Simulation summary

| Crystal | Space group | Case | Theory | Remark | Result |
|---|---|---|---|---|---|
| intermetallic TaPt | Pmma | - | TASK | - | electronic DOS in a window of about ±0.4 eV centered on the Fermi energy 0.697 states/eV per atom |
| A15 Nb3Si | - | niobium-site vanadium, 1 in 24 | DFT (LDA) | - | electronic DOS in a window of about ±0.4 eV centered on the Fermi energy 1.109 states/eV per atom |
| intermetallic Pd9Al2Bi | P4/mmm | Sn_Bi defect, 1 in 4 | DFT-HSE06 | - | electronic DOS in a window of about ±0.4 eV centered on the Fermi energy 0.298 states/eV per atom |
| palladium telluride Pd3Te | I-4 | - | DFT-r2SCAN | - | electronic DOS in a window of about ±0.4 eV centered on the Fermi energy 0.405 states/eV per atom |
| HfTaSi2C4 | P3m1 | - | DFT-PBEsol | - | electronic DOS in a window of about ±0.4 eV centered on the Fermi energy 0.255 states/eV per atom |
| zirconium nitride Zr4N3 | Cmmm | - | LAK | - | electronic DOS in a window of about ±0.4 eV centered on the Fermi energy 0.380 states/eV per atom |
| intermetallic Co5Cu2Al7 | P4/mmm | - | BEEF-vdW | - | electronic DOS in a window of about ±0.4 eV centered on the Fermi energy 0.418 states/eV per atom |
| intermetallic WMo11 | Immm | - | optB88-vdW | - | electronic DOS in a window of about ±0.4 eV centered on the Fermi energy 0.679 states/eV per atom |
| lanthanum platinum aluminum silicide La2Pt4Al3Si | P-4m2 | - | DFT-HSE06 | - | electronic DOS in a window of about ±0.4 eV centered on the Fermi energy 0.479 states/eV per atom |
| A15 Nb3Sn | - | Au_Nb defect, 1 in 24 | r2SCAN-L | - | electronic DOS in a window of about ±0.4 eV centered on the Fermi energy 0.943 states/eV per atom |
| intermetallic MnPd6Al | P4/mmm | C_i^× defect, 32-atom cell | DFT-PBEsol | - | electronic DOS in a window of about ±0.4 eV centered on the Fermi energy 0.683 states/eV per atom; spin polarization ratio near the Fermi energy 12.97 %; total magnetic moment per cell 15.53 μ_B; largest local spin magnetic moment μ_spin 3.810 μ_B |
| ordered Sn0.375Ge0.625 | Cm | - | DFT-PBEsol | - | electronic DOS in a window of about ±0.4 eV centered on the Fermi energy 0.109 states/eV per atom |
| intermetallic FeMnCo2Ni8 | P-31m | - | PBEsol+SOC | - | electronic DOS in a window of about ±0.4 eV centered on the Fermi energy 1.242 states/eV per atom; largest local spin magnetic moment μ_spin 2.922 μ_B; maximum absolute local orbital moment 0.078 μ_B |
| tin germanide SnGe2 | I41/amd | Al_Sn defect, 1 in 10 | DFT-HSE06 | - | electronic DOS in a window of about ±0.4 eV centered on the Fermi energy 0.140 states/eV per atom |
| Sc4BiSb2 | I-42d | - | OFR2 | - | electronic DOS in a window of about ±0.4 eV centered on the Fermi energy 0.992 states/eV per atom |
| intermetallic V3Rh5 | Amm2 | v_V^× defect (site 2 of 3), 32-atom cell | DFT-HSE06 | doubtful: the cells may be in different spin or electronic states, so their differences needn't come from the stated change | electronic DOS in a window of about ±0.4 eV centered on the Fermi energy 0.477 states/eV per atom; total magnetic moment per cell 12.71 μ_B |
| intermetallic Co2Pt2PdNi | P4mm | - | MS1 | - | electronic DOS in a window of about ±0.4 eV centered on the Fermi energy 0.801 states/eV per atom; spin polarization ratio near the Fermi energy -47.39 %; largest local spin magnetic moment μ_spin 2.062 μ_B |
| K3ScTa2O9 | P-3m1 | W substituting for Ta, 1 in 6 | DFT-HSE06 | - | electronic DOS in a window of about ±0.4 eV centered on the Fermi energy 0.411 states/eV per atom |
| HfFeCoGa | F-43m | Ni substituting for Co, 1 in 8 | vdW-DF-cx | - | electronic DOS in a window of about ±0.4 eV centered on the Fermi energy 0.560 states/eV per atom |
| intermetallic Pt2Pd8Sn | C2/m | - | DFT-r2SCAN | - | electronic DOS in a window of about ±0.4 eV centered on the Fermi energy 1.107 states/eV per atom |
| intermetallic La5Ru2Au | Fmmm | V_Au^× defect, 32-atom cell | r2SCAN+SOC | - | electronic DOS in a window of about ±0.4 eV centered on the Fermi energy 0.882 states/eV per atom |
| cobalt aluminum silicide Co2AlSi2 | P-3m1 | Li_Co defect, 1 in 12 | optB88-vdW | - | electronic DOS in a window of about ±0.4 eV centered on the Fermi energy 0.287 states/eV per atom |
| intermetallic V5Cr | Cmmm | Mn_V defect (site 2 of 3), 5% Mn | DFT-HSE06 | - | electronic DOS in a window of about ±0.4 eV centered on the Fermi energy 0.769 states/eV per atom |
| RhNi3Al4 | P4/mmm | Co substituting for Ni (site 1 of 2), 1 in 12 | DFT-HSE06 | - | electronic DOS in a window of about ±0.4 eV centered on the Fermi energy 0.339 states/eV per atom |